Within r²SCAN with HSE06 band edges + a hydrogenic model with r²SCAN's band mass, the Ta$_{\mathrm{Si}}$ defect in 3C-silicon carbide in F-43m (growth conditions chosen to minimise the dopant's formation energy, chemical potentials of -1.35 eV (Ta) and -0.59 eV (Si) referenced to the elements) (remark: not checked against measurements) is found to have an E$_{form}$ at the VBM (q = 0) of 3.72 eV.